{"compound": "tin(IV) sulfide (SnS2)", "space_group": "R-3m, #166", "system": "Mn dopant on a Sn site (MnSn) (site 2 of 2), site fraction 1/12", "method": "revTPSS", "net spin magnetisation per cell [Bohr magnetons]": 3, "largest atomic spin magnetic moment [Bohr magnetons]": 3.011}